Computed values

ScIr3B3 (No. 176) | r2SCAN | scandium 3d density of states at the Fermi energy per eV per scandium atom: 0.34 | iridium 5d density of states at the Fermi energy per eV per iridium atom: 0.41 | boron 2p density of states at the Fermi energy per eV per boron atom: 0.21
Tl5AgI4Br2 (No. 38) | r2SCAN+rVV10 | mean net atomic charge of Tl from Bader analysis: 0.63 e | mean net atomic charge of Ag from Bader analysis: 0.32 e | mean net atomic charge of I from Bader analysis: -0.53 e | mean net atomic charge of Br from Bader analysis: -0.68 e
C22H20CoN6O10 (P-1) | HSE06 | calculated smallest direct gap: 3.12 eV
BaFe2F8 (No. 5) | r2SCAN+U | cell volume per atom: 13.9 A^3/atom
FeGeP6 (No. 12) | r2SCAN | elastic modulus c44: 68.0 GPa | elastic modulus c55: 103 GPa | elastic modulus c66: 90.9 GPa | elastic modulus c15: 10.0 GPa | elastic modulus c25: 1.1 GPa | elastic modulus c35: -12.3 GPa
Gd2Zn17 (No. 166) | r2SCAN | free-carrier plasma energy without interband screening: 4.02 eV | minimum unscreened ħω_p over polarizations: 3.97 eV | lowest bulk plasmon energy: 12.42 eV | localized surface plasmon resonance quality factor −ε1/ε2 at 633 nm: 0.00 | solar absorptance αs (opaque): 35 % | light transmittance τv of a 10 nm layer: 14 %
Sr8Mg2In (No. 44) | r2SCAN | number of electrons in occupied 5s states per In atom: 1.7 | occupied In 5s band centre relative to EF: -4.98 eV | number of electrons in occupied 5p states per In atom: 3.9 | occupied In 5p band centre relative to EF: -0.88 eV
PtAuAl4 (No. 123) | r2SCAN | plasma frequency: 7.63 eV | root mean square (RMS) electron velocity on the Fermi surface: 10.7 ×10⁵ m/s | ρ·λ: 9.43 ×10⁻¹⁶ Ω m² | lowest Drude plasma frequency: 7.38 eV | highest plasma frequency ωp in any direction: 7.75 eV | ρλ product along the best axis: 9.16 ×10⁻¹⁶ Ω m²